tetragonal Al$_2$AsSb (space group No. 115) / PBE+D3 / harmonic average of the effective mass of holes over crystal directions 0.195 m0
rhombohedral HgPbSe$_2$ (space group No. 160) / rev-vdW-DF2 / harmonic average of the effective mass of holes over crystal directions 0.158 m0
InGaAlP3 (space group P3m1) / DFT-PBEsol / harmonic average of the effective mass of holes over crystal directions 0.238 m0 / shear modulus (VRH average) 42.07 GPa / Hill Young's modulus E$_H$ 107.0 GPa / C$_{11}$ 139.9 GPa / C$_{12}$ 48.57 GPa
orthorhombic HfO$_6$PbSnSr (space group No. 47), at 6 GPa / vdW-DF-cx (remark: doubtful) / harmonic average of the effective mass of holes over crystal directions 0.604 m0
trigonal AlInN$_2$ (space group No. 156) / rev-vdW-DF2 / harmonic average of the effective mass of holes over crystal directions 0.761 m0
orthorhombic hafnium zirconate (HfZrO$_4$) (space group No. 59) / GLLB-SC (remark: doubtful) / harmonic average of the effective mass of holes over crystal directions 1.621 m0
Ca2AsF (space group P-3m1) / DFT-PBE (remark: doubtful: the gap is so narrow that the bands may be inverted) / harmonic average of the effective mass of holes over crystal directions 0.255 m0
CoRh2O4 (space group Fd-3m), +2% biaxial strain in the (001) plane / DFT-PBEsol (remark: doubtful: the gap is so narrow that the bands may be inverted) / harmonic average of the effective mass of holes over crystal directions 1.238 m0